Calculated properties

Task: estimate the r2SCAN result for the Si vacancy at the perfect 60° dislocation in Si (Fd-3m) (Burgers vector 1/2⟨110⟩, line along ⟨110⟩, glide plane (111), core structure: glide set, with a 5/7 ring and its core atoms paired along the line, one defect per 15.4 Å of line).
Answer: distance of its best site from the core's centre (charge 0) 2.8 Å and excess Voronoi volume of its best site in the clean core (charge 0) -0.3 %

Q: What does r2SCAN give for the As vacancy at the Ga core of the 30° Shockley partial in GaAs (F-43m) (Burgers vector 1/6⟨112⟩, line along ⟨110⟩, glide plane (111), core structure: glide set, with its core atoms paired along the line, one defect per 16.0 Å of line)?
A: The distance of its best site from the core's centre (charge +1) is 2.3 Å and the excess Voronoi volume of its best site in the clean core (charge +1) is 0.6 %.